Computed values

clean Ta(110) surface, surface Ta atom (bonded to 10 Ta, and to 2 C and Ru of the adsorbate; 0.1 Å above the adsorbate-free surface's top heavy atom) beside the adsorbed product of the step Ru(dmbd)(CO)3 → Ru(dmbd)(CO)2* + CO* (dmbd = 2,3-dimethylbutadiene), adsorbed at a surface density of 0.81 × 10¹⁴ per cm²; r2SCAN+rVV10 (remark: the product may have lower forms); shortest bond length Ta-Ta: 2.80 Å; longest bond length Ta-Ta: 3.54 Å; shortest bond length Ta-C (to the adsorbate): 2.04 Å; longest bond length Ta-C (to the adsorbate): 2.13 Å; bond length Ta-Ru (to the adsorbate): 2.72 Å